NbRuCu (I4mm) | MACE-MPA-0 (machine-learned potential) | min. optical phonon freq. at Γ (imag. as negative): 120.4 cm⁻¹
InAl₂BP₄ (Cm, monoclinic) | HSE06@PBE | calculated band gap: 1.20 eV
In₃Ga₃N₅As (P3m1, trigonal) | SevenNet-0 (machine-learned potential) | formation energy per atom: -0.03 eV/atom
C₄F₆ (R3̄m, rhombohedral), +3% biaxial strain in the (0001) plane | HSE06+D3 | calculated band gap: 7.75 eV